r²SCAN+D3(BJ) run on B2S2O9 in C2, sheet, 2 layers finished: conduction band minimum below the vacuum level = 2.04 eV
DFT (LDA) run on CaOCl, sheet finished: conduction band minimum below the vacuum level = 4.83 eV
BEEF-vdW run on ordered Bi2S1.5Se1.5(010) surface in Pmc21, slab thickness = 11.5 Å finished: conduction band minimum below the vacuum level = 4.27 eV
DFT (r2SCAN) run on CoLuH3(100) surface in Cmcm, slab thickness = 3.5 Å finished: conduction band minimum below the vacuum level = 2.19 eV
SCAN+rVV10 run on CaO2(001) surface in Immm, slab thickness = 9.1 Å finished: conduction band minimum below the vacuum level = 1.58 eV
rVV10 run on GeO in Pca21, sheet, 1 layer finished: conduction band minimum below the vacuum level = 2.60 eV
AM05 run on SnPb4Se4Te(11-20) surface in R-3m, slab thickness = 8.7 Å finished: conduction band minimum below the vacuum level = 3.48 eV
MGGAC run on CdLiPSe4(100) surface in I-4, slab thickness = 9.3 Å finished: conduction band minimum below the vacuum level = 3.72 eV